Simulation summary

rev-vdW-DF2 predicts that Zn(C₂H₅)F on W(110) (remark: this method missed its lab check on binding energies; an adsorbate has partly split) has a harmonic Gibbs free energy of adsorption at 10 Pa and 200 °C of -0.88 eV, a harmonic Gibbs free energy of adsorption at 10 Pa and 300 °C of -0.65 eV and a harmonic Gibbs free energy of adsorption at 10 Pa and 400 °C of -0.41 eV.

HSE06 on r2SCAN geometries gives an O atom (neighbours Zn at 2.00 Å (which has 3 O), In at 2.11 Å (5 O), Zn at 2.17 Å (5 O), In at 2.31 Å (6 O); 2.94 Å from the defect) at an O vacancy (charge +1; the missing O was bonded to 4 Zn; nearest metals Zn at 1.8 Å, Zn at 1.8 Å, Zn at 1.9 Å, Zn at 2.1 Å and Ga at 3.4 Å) in amorphous mixed oxide of indium, gallium and zinc in the atomic proportions 5:1:6 (remark: a learned potential made the glass; it may ionize in a larger cell; this form is never the stable one in HSE06) a s contribution to the local spin moment in the PAW sphere of 0.005 electrons and a p-orbital spin population in the atom's PAW sphere of 0.032 electrons.

r²SCAN gives a Ga atom (bonded to 5 O; 2.40 Å from the defect) at an O vacancy holding one H (charge +1; as H on metal; the missing O was bonded to 3 Ga; nearest metals Ga at 1.8 Å, Ga at 1.9 Å, Ga at 2.4 Å, Ga at 3.3 Å and Ga at 3.6 Å) in amorphous Ga2O3 (remark: such values missed their lab check; a learned potential made the glass) a gallium-71 quadrupolar coupling C_Q of 6.8 MHz and a quadrupolar asymmetry of 0.75.

r²SCAN predicts that Sc replacing Si (Sc(Si)) in beta-silicon nitride (charge -1, atom: N with 2 Si at 1.66 to 1.67 Å and 1 Sc at 1.99 Å, 2.0 Å from the defect) has a ground-state Bader charge of N of -2.19 e and a Bader charge difference Δq of N (defective minus pristine crystal) of 0.12 e.

TASK on r2SCAN geometries gives crystalline Si₃Ge (P-4m2) with 3.8×10²⁰ cm⁻³ of Ga impurities at 1.04% Si-site occupancy (ordered alloy, periodic array of neutral dopants, site beside 2 Si and 2 Ge, at the undoped r2SCAN lattice, site symmetry mm2, no spin-orbit coupling) (remark: not checked against measurements; another form is close in energy, and other methods may prefer it) an E_V − E_F of 0.202 eV and a conduction band minimum relative to the Fermi level of 0.908 eV.

HSE06-D3(BJ)//r2SCAN+rVV10 gives tricarbonyl(2,3-dimethylbutadiene)ruthenium adsorbed on a full inhibitor layer of butylphosphonic acid (bound by BuPO3H2 + OH* → PC4H10O3* + H2O; 3.4 per nm²) on amorphous SiO₂ with 4.1 OH/nm² (1.45 nm² supercell) (remark: not checked against measurements; one patch of a glass that a learned potential made; the slab has a lower form) a molecular E_ads, negative for exothermic adsorption of -0.76 eV.

r2SCAN-D4//ωB97X-D3(BJ) gives the gas-phase dissociative ionization e⁻ + nPrCOOH → CH3CH2CH2CO2⁺ (as loosely held pieces) + H + 2 e⁻ (parent molecule: butyric acid) a 0 K thermochemical threshold energy of 10.73 eV.

HSE06 on r2SCAN+rVV10 geometries gives wurtzite AlN co-doped with Ca (16.7% of cation sites) and Ta (8.33% of cation sites) (unstressed, one Al₃₆Ca₈Ta₄N₄₈ SQS, +P to −P along the lowest unconstrained path located, 48 f.u. switched) (remark: not checked against measurements) an energy barrier to polarisation reversal, ΔE_b of 68.1 meV per formula unit.